crystal, symmetry, theory, result
Na2Mg2BiP, P4mm, r2SCAN, mh (∥ ab) 0.30 m_e; hole effective mass along c 10 m_e
tetragonal CaSr₃H₄Br₄, P4mm, r2SCAN+rVV10, mh (∥ ab) 1.9 m_e; hole effective mass along c 0.47 m_e
Cs4TlI5, I4, r2SCAN+rVV10, mh (∥ ab) 42 m_e; hole effective mass along c 0.93 m_e
Rb2CaCuF6, P4/mmm, r2SCAN, mh (∥ ab) 32 m_e; hole effective mass along c 1.1 m_e
tetragonal TcK₃H₈, I4̄2m, r2SCAN, mh (∥ ab) 10 m_e; hole effective mass along c 45 m_e
trigonal PmCaCsCl₆, P3̄1c, r2SCAN+rVV10, mh (∥ ab) 6.5 m_e; hole effective mass along c 5.6 m_e
monoclinic CsPbB₃F₁₂, Cm, r2SCAN, effective mass of holes in a direction inclined at 10° to [101] 11 m_e; hole eff. mass (b direction) 18 m_e; effective mass of holes in a direction inclined at 9° to [101̄] 18 m_e
tetragonal Pa₂SrCs₂S₇, I4/mmm, r2SCAN+rVV10, mh (∥ ab) 0.88 m_e; hole effective mass along c 22 m_e
monoclinic CrCa₂AsO₆, P2₁/m, r2SCAN+U, hole eff. mass (b direction) 3.2 m_e; hole effective mass at 6° from the c* axis 4.7 m_e; hole mass 6° off the a-axis 16 m_e
monoclinic PdSrF₅, C2/c, r2SCAN, hole effective mass along c 0.33 m_e; hole eff. mass (b direction) 5.3 m_e
monoclinic Np₂MnTl₂S₆, C2/m, r2SCAN+rVV10, effective mass of holes in a direction inclined at 2° to [101] 3.3 m_e; hole eff. mass (b direction) 5.2 m_e; effective mass of holes in a direction inclined at 7° to [101̄] 6.8 m_e
orthorhombic RhPbCsF₆, Imma, r2SCAN, effective mass of holes in the a direction 1.9 m_e; hole effective mass along c 2.2 m_e; hole eff. mass (b direction) 2.4 m_e
tetragonal TiPdO₄, I4₁md, r2SCAN, mh (∥ ab) 2.0 m_e; hole effective mass along c 2.3 m_e
orthorhombic C₄H₂₄B₂MgN₄, P2₁2₁2, r2SCAN+rVV10, hole eff. mass (b direction) 1.8 m_e; effective mass of holes in the a direction 4.3 m_e; hole effective mass along c 9.5 m_e
C7H7ClN2, P-1, r2SCAN+rVV10, hole mass 3° off the a-axis 0.86 m_e; effective hole mass along a direction 6 degrees from the crystallographic b axis 6.8 m_e; hole effective mass at 3° from the c* axis 7.4 m_e
orthorhombic Fe₂Sr₃O₅, Immm, r2SCAN+U, hole eff. mass (b direction) 0.70 m_e; hole effective mass along c 7.5 m_e